Q: What does r2SCAN+rVV10 give for cubic LaCd (111)/tetragonal Li2CN2 (101)?
A: The shortest distance across is 2.67 Å and the interface dipole is 0.80 eV.

Q: What does HSE give for B-doped PdGe(001)/Ge(111) interface (B on Ge site) (1.2×10¹⁴ per cm²) (remark: a coarse k-mesh; an idealized interface; the same calculation in r2SCAN failed its lab check)?
A: The shift of the electron barrier (doped less clean) is 0.15 eV.